rocksalt mercury polonide by the RPA on a second structure type (on r2SCAN's orbitals) => zinc-blende relative energy ΔEZB (RPA) -13 meV/atom